According to r2SCAN, Ge2Na2O7Zr in P-1 has a ΔH_f of -2.4 eV per atom. According to r2SCAN, Cu2Pd5Si in Pbam has a V/N of 14 Å³ per atom. According to r2SCAN, BaMgIn in C2/m has a width of the hyperbolic region of 0.00 eV and an average interband ε₂ between 800 and 2500 nm of 24. At the r²SCAN+rVV10 shifted to the HSE06 gap level, FrTlCl3 in Fm-3m shows a direct absorption coefficient at 589 nm of 0.00 per μm and a theoretical maximum power conversion efficiency of a 0.5 μm thick solar cell from direct absorption of 11.9 %. According to r2SCAN, AmBiO6Sr2 in P21/c has a CBM effective mass of 2.90 m_0. At the r2SCAN level, CCr2ScSi2Y in Cm shows a ΔH_f of -0.6 eV per atom. At the r2SCAN level, H6Li2NiPd in Fm-3m shows an electron occupation of the 3d subshell per nickel atom of 8.9, an occupied Ni 3d band centre relative to E_F of -2.68 eV, an electron occupation of the 4d subshell per palladium atom of 9.3, an occupied Pd 4d band centre relative to E_F of -4.13 eV, an electron occupation of the 1s subshell per hydrogen atom of 1.3 and an occupied H 1s band centre relative to E_F of -5.90 eV. According to r2SCAN, Cu2NiPdSc4 in R-3m has a 400–700 nm absorption cross section per volume of a sphere in water in the small-particle limit of 26 μm²/μm³ and a 700–1350 nm absorption cross section per volume of a sphere in water in the small-particle limit of 9.4 μm²/μm³.